Calculated properties

* intermetallic Nb<sub>3</sub>Ni<sub>2</sub> (space group I4/mmm, #139), V<sub>Ni</sub> (q = 0) center, 25-atom simulation cell: r2SCAN mean outward shift of the defect site's first shell of neighbours 0.003 Å, largest shift of a host atom 0.099 Å
* Hf<sub>3</sub>GaN (hafnium gallium nitride) (space group Cmcm, #63), V<sub>N</sub> (q = 0) center, 30-atom simulation cell: r2SCAN+SOC density of states within about 0.4 eV of the Fermi level 0.535 states/eV per atom
* Mg<sub>2</sub>ScSbO<sub>6</sub> (space group R3, #146), V<sub>Sb</sub> (q = 0) center, 40-atom simulation cell: r2SCAN mean outward shift of the defect site's first shell of neighbours 0.232 Å, largest shift of a host atom 0.304 Å
* La2MnPt3As4 (space group P-4m2), neutral As vacancy (site 3 of 3), 30-atom cell: r2SCAN (remark: not the ground state) density of states within about 0.4 eV of the Fermi level 0.368 states/eV per atom, spin polarisation near the Fermi level -4.56 %, net spin moment of the cell 13.22 μB, largest spin moment on one atom 4.188 μB
* AgTaCl<sub>6</sub> (silver tantalum chloride) (space group R-3, #148), Cl<sub>i</sub> (q = 0) center, 32-atom simulation cell: HSE06 computed widest gap near the Fermi level 1.731 eV, computed gap between filled and empty levels 0.864 eV, net spin moment of the cell 1 μB, largest spin moment on one atom 0.190 μB
* SrWO<sub>4</sub> (strontium tungstate) (space group Cmc2<sub>1</sub>, #36), (010) surface plane, 14.5 Å slab: HSE06 computed smallest direct gap 3.965 eV
* PdNi<sub>3</sub>GeSi (space group P3m1, #156): PET-OMat-S (machine-learned potential) formation energy -0.40 eV per atom
* intermetallic SrMg<sub>2</sub>In<sub>9</sub> (space group P4/mmm, #123), Au<sub>Mg</sub> center, 1 in every 8 substituted: optPBE-vdW density of states within about 0.4 eV of the Fermi level 0.445 states/eV per atom
* Hf6C3N2O (space group P-1), neutral Hf vacancy (next to 3 C and 3 N), 36-atom cell: BEEF-vdW density of states within about 0.4 eV of the Fermi level 0.212 states/eV per atom
* BaRh<sub>2</sub>GeP (space group I4mm, #107), (100) surface plane, 6.0 Å slab: HSE12s+SOC (remark: doubtful: it includes the strain energy of another functional's geometry) surface energy 1.21 J/m²
* ordered Al<sub>0.5</sub>In<sub>0.5</sub>O (space group I4mm, #107): B3PW91 volume 15.1 Å³ per atom
* InAl5P6 (space group C222), neutral P vacancy (next to 3 Al and 1 In), 24-atom cell: SOGGA11-X (remark: doubtful) net spin moment of the cell 0.250 μB, largest spin moment on one atom 0.020 μB
* CoSn<sub>2</sub> (cobalt distannide) (space group I4/mcm, #140), (101) surface plane, 8.2 Å slab: vdW-DF-C09 density of states within about 0.2 eV of the Fermi level 0.705 states/eV per atom
* Bi2Te2Se (space group P21/m), (001) surface, 11.9 Å film: HSE06 mean distance to the nearest neighbour 2.863 Å, distance between the film's outermost nuclei 9.588 Å, shortest distance between two atoms 2.822 Å
* TlAu<sub>3</sub>O<sub>6</sub> (thallium gold oxide) (space group C2/m, #12), two-dimensional structure, 2-layer stack: HSE06+D3 ionization energy 7.57 eV
* hexagonal chromium disilicide, Cu<sub>Si</sub> center, 1 in every 18 substituted: LDA (remark: doubtful: it includes the strain energy of another functional's geometry) substitution energy 1.06 eV